Computed values

When a (11-20) slab of rhombohedral AlBSb<sub>2</sub> (R3m, no. 160) (6.0 Å thick) is calculated with r²SCAN, the average nearest-neighbor distance is 2.256 angstrom, the slab thickness between the outermost nuclei is 4.831 angstrom and the minimum nearest-neighbour distance is 1.725 angstrom.
When a (001) thin film of lead sulfide (t ≈ 15 Å, outermost Pb atoms replaced with Sn) is calculated with r²SCAN, the electron affinity (EA) is 3.86 eV.